Computed values

crystal; system; functional; remark; range of the initial-state Ta 4f7/2 shifts over the like atoms (highest less lowest) [eV]
clean Ta(110); "surface Ta atom (bonded to 10 Ta, and to O of the adsorbate; level with the adsorbate-free surface's top heavy atom; one of 3 alike) beside the adsorbed product of the step Ru(dmbd)(CO)3 → Ru(dmbd)(CO)2* + CO* (dmbd = 2,3-dimethylbutadiene), coverage 0.81 per nm²"; r2SCAN on r2SCAN+rVV10 geometries; the product may have lower forms; 0.06